Calculated properties

HISS+SOC gives Sr$_{2}$ZnO$_{2}$I$_{2}$ (I4/mmm) an electron effective mass m* of 0.38 m_0.